Simulation summary

Formula; Space group; Case; Theory; Remark; Result
FePtSi2; P4/mmm; -; LDA; -; "D(E) averaged from about 0.2 eV below to about 0.2 eV above EF 0.441 states/eV per atom; ⟨vF⟩ 5.608 10⁵ m/s; spin polarisation of the electronic states near the Fermi level 7.49 %; largest on-site spin moment 1.290 μ_B"
Hf2CN; Pmma; -; rMS-RPBEl; -; D(E) averaged from about 0.2 eV below to about 0.2 eV above EF 0.354 states/eV per atom
Co2Sn3Pb; Fmm2; pressure: 4 GPa; HISS+SOC; -; D(E) averaged from about 0.2 eV below to about 0.2 eV above EF 0.290 states/eV per atom
C15 NbCr2; Fd-3m; [110] axis strained uniaxially by +1.2%; AM05; -; D(E) averaged from about 0.2 eV below to about 0.2 eV above EF 1.177 states/eV per atom
PtAl7; P2/m; -; optB88-vdW; -; D(E) averaged from about 0.2 eV below to about 0.2 eV above EF 0.392 states/eV per atom
Ca3CoC4; C2/m; (100) in-plane biaxial strain of +1%; LDA; -; "D(E) averaged from about 0.2 eV below to about 0.2 eV above EF 0.300 states/eV per atom; energy relative to the unstrained structure 0.804 meV/atom; average in-plane stress (tensile positive) 0.882 GPa"
CuAl5; P-1; -; v2-sregTM; -; D(E) averaged from about 0.2 eV below to about 0.2 eV above EF 0.344 states/eV per atom
Sc3Pt2In; P4/mmm; -; LDA; -; D(E) averaged from about 0.2 eV below to about 0.2 eV above EF 0.720 states/eV per atom
LiRh2In; Fm-3m; -; r2SCAN; -; "D(E) averaged from about 0.2 eV below to about 0.2 eV above EF 0.608 states/eV per atom; ⟨vF⟩ 5.991 10⁵ m/s"
LaIrGe; I4_1md; -; vdW-DF-cx; -; D(E) averaged from about 0.2 eV below to about 0.2 eV above EF 0.508 states/eV per atom
Nb5VSn2; P-4m2; -; HSE06; -; D(E) averaged from about 0.2 eV below to about 0.2 eV above EF 1.033 states/eV per atom
CuAuSn; F-43m; cell parameters taken from CuInSn; LDA; -; "D(E) averaged from about 0.2 eV below to about 0.2 eV above EF 0.369 states/eV per atom; ⟨vF⟩ 11.26 10⁵ m/s"
Ba2In6BiSb; Amm2; -; HISS; -; D(E) averaged from about 0.2 eV below to about 0.2 eV above EF 0.300 states/eV per atom
Nb2Pd; I4/mcm; -1.6% biaxial strain in the (001) plane; r2SCAN; -; "D(E) averaged from about 0.2 eV below to about 0.2 eV above EF 1.036 states/eV per atom; energy relative to the unstrained structure 10.09 meV/atom; average in-plane stress (tensile positive) -6.061 GPa"
ScZnAu4; Cmmm; -; TM; -; D(E) averaged from about 0.2 eV below to about 0.2 eV above EF 0.467 states/eV per atom
LaZn2Al2; I4/mmm; -; PBEsol; -; "D(E) averaged from about 0.2 eV below to about 0.2 eV above EF 0.301 states/eV per atom; polarization-averaged intraband plasma energy 4.620 eV; unscreened plasma energy in the basal plane 5.037 eV; intraband plasma energy for polarisation parallel to the c axis 3.645 eV; direction-averaged ρλ 17.10 10⁻¹⁶ Ω m²; bulk resistivity × MFP, basal plane 15.24 10⁻¹⁶ Ω m²"
W2RuNi; Pmm2; +2% uniaxial strain along [001], other dimensions held; r2SCAN-L; doubtful: the average over energy may be far from the value at the Fermi level itself, and can even change the other way; D(E) averaged from about 0.2 eV below to about 0.2 eV above EF 0.978 states/eV per atom
Sc2ZrIn; P4/mmm; -; HSE06; -; "D(E) averaged from about 0.2 eV below to about 0.2 eV above EF 0.677 states/eV per atom; ⟨vF⟩ 3.952 10⁵ m/s; Voigt–Reuss–Hill shear modulus 46.57 GPa; Young's modulus (Voigt–Reuss–Hill average) 116.1 GPa; single-crystal elastic constant C11 140.1 GPa; single-crystal elastic constant C12 27.62 GPa"
MgPtCuIn; F-43m; -; PBEsol; -; "D(E) averaged from about 0.2 eV below to about 0.2 eV above EF 0.293 states/eV per atom; ⟨vF⟩ 11.30 10⁵ m/s; Voigt–Reuss–Hill shear modulus 29.63 GPa; Young's modulus (Voigt–Reuss–Hill average) 82.28 GPa; single-crystal elastic constant C11 131.4 GPa; single-crystal elastic constant C12 118.9 GPa"
NbPtSi2; P4/nmm; -; HSE06; -; "D(E) averaged from about 0.2 eV below to about 0.2 eV above EF 0.400 states/eV per atom; Voigt–Reuss–Hill shear modulus 111.3 GPa; Young's modulus (Voigt–Reuss–Hill average) 279.3 GPa; single-crystal elastic constant C11 332.3 GPa; single-crystal elastic constant C12 179.2 GPa; single-crystal elastic constant C13 106.3 GPa"
Au5Ni; P4/mmm; -; HISS; -; "D(E) averaged from about 0.2 eV below to about 0.2 eV above EF 0.244 states/eV per atom; Voigt–Reuss–Hill shear modulus 35.76 GPa; Young's modulus (Voigt–Reuss–Hill average) 99.65 GPa; single-crystal elastic constant C11 199.0 GPa; single-crystal elastic constant C12 118.7 GPa; single-crystal elastic constant C13 146.4 GPa"
TaWNiCu; Pmmm; -; r2SCAN; -; "D(E) averaged from about 0.2 eV below to about 0.2 eV above EF 0.717 states/eV per atom; ⟨vF⟩ 3.970 10⁵ m/s"
Mn5W; C2/m; -; AM05; -; "D(E) averaged from about 0.2 eV below to about 0.2 eV above EF 1.384 states/eV per atom; spin polarisation of the electronic states near the Fermi level 40.01 %; largest on-site spin moment 1.698 μ_B"
Ni2Ge; P63/mmc; +2% biaxial strain in the (0001) plane; LDA; -; "D(E) averaged from about 0.2 eV below to about 0.2 eV above EF 0.591 states/eV per atom; energy relative to the unstrained structure 12.52 meV/atom; average in-plane stress (tensile positive) 8.843 GPa"
AgSn2Te3; Immm; [010] axis strained uniaxially by +3%; rMS-RPBEl; -; "D(E) averaged from about 0.2 eV below to about 0.2 eV above EF 0.386 states/eV per atom; energy relative to the unstrained structure 6.077 meV/atom; σ (uniaxial, tension positive) 2.278 GPa"
HfTaWMo; Pm; on the lattice of TiTaWMo; LDA; -; "D(E) averaged from about 0.2 eV below to about 0.2 eV above EF 0.901 states/eV per atom; ⟨vF⟩ 4.817 10⁵ m/s"
KErTe2; R-3m; -; PBEsol+SOC; -; "D(E) averaged from about 0.2 eV below to about 0.2 eV above EF 1.605 states/eV per atom; largest on-site spin moment 2.466 μ_B; max. abs. orbital moment on a single atom 3.876 μ_B"
TaPt5; C2/m; (001) in-plane biaxial strain of +3%; vdW-DF-C09; -; "D(E) averaged from about 0.2 eV below to about 0.2 eV above EF 0.676 states/eV per atom; energy relative to the unstrained structure 29.77 meV/atom; average in-plane stress (tensile positive) 9.838 GPa"
WPd3; I4/mmm; -1% uniaxial strain along [110]; TM; -; "D(E) averaged from about 0.2 eV below to about 0.2 eV above EF 0.640 states/eV per atom; ⟨vF⟩ 3.944 10⁵ m/s; energy relative to the unstrained structure 1.543 meV/atom; σ (uniaxial, tension positive) -3.362 GPa"
Au5Ag; P-62m; +2.25% shear deformation between [0001] and [11-20]; r2SCAN+SOC; -; D(E) averaged from about 0.2 eV below to about 0.2 eV above EF 0.286 states/eV per atom
Y3Au2Ga; P4/mmm; [100] axis strained uniaxially by -0.75%; PBEsol; -; "D(E) averaged from about 0.2 eV below to about 0.2 eV above EF 0.580 states/eV per atom; energy relative to the unstrained structure 0.235 meV/atom; σ (uniaxial, tension positive) -0.617 GPa"
BaIr2O6; P-31m; -; MS-B86bl; -; D(E) averaged from about 0.2 eV below to about 0.2 eV above EF 0.494 states/eV per atom